r²SCAN shifted to the HSE06 gap predicts that AcAl(PO<sub>4</sub>)<sub>2</sub> (C2/m, monoclinic) has a long-wavelength refractive index of 1.68, an ion-clamped dielectric constant of 2.81, a RI at 589 nm of 1.69, a long-wavelength refractive-index anisotropy of 0.037, a birefringence (λ = 589 nm) of 0.038 and an Abbe no. of 80. r²SCAN+rVV10 gives CaYbSbI (R3m, rhombohedral) a mean atomic volume of 33.0 Å^3/atom. r2SCAN meta-GGA gives BaPd<sub>3</sub>P (P4/nmm, tetragonal) a mean atomic volume of 19.7 Å^3/atom. r2SCAN meta-GGA predicts that CaRu<sub>2</sub>B<sub>2</sub> (I4/mmm, tetragonal) has a mean imaginary part of the interband dielectric function from 800 to 2500 nm of 12. r2SCAN meta-GGA predicts that Ta<sub>4</sub>CoNi (P4/mcc, tetragonal) has a per-atom electron population of the occupied Ta(5d) states of 4.0, an occupied Ta 5d band center relative to the Fermi level of -2.26 eV, a per-atom electron population of the occupied Co(3d) states of 7.8, an occupied Co 3d band center relative to the Fermi level of -2.26 eV, a per-atom electron population of the occupied Ni(3d) states of 8.7 and an occupied Ni 3d band center relative to the Fermi level of -2.83 eV. r²SCAN+rVV10 gives BaSn2P2 (R-3m) an ε<sub>1</sub> at 633 nm of 18 and an ε<sub>2</sub> at 633 nm of 15. HSE06 hybrid DFT predicts that Li<sub>3</sub>CoGa<sub>3</sub>O<sub>8</sub> (R-3m, rhombohedral) has a theoretical smallest valence-to-conduction band separation at the same k-point of 3.24 eV. r2SCAN meta-GGA gives LiYSc<sub>4</sub>S<sub>8</sub> (R3m, rhombohedral) an electron DOS mass m<sub>de</sub> of 1.2 m_e, a 300 K effective density of conduction-band states N<sub>C</sub> of 3.1e+19 cm^-3, a CB1–CB2 separation of 0.00 eV, a hole effective mass m<sub>p</sub>* of 1.6 m_e, a density-of-states mass m<sub>d</sub>* for holes of 2.7 m_e and a N<sub>v</sub> at room temperature of 1.1e+20 cm^-3.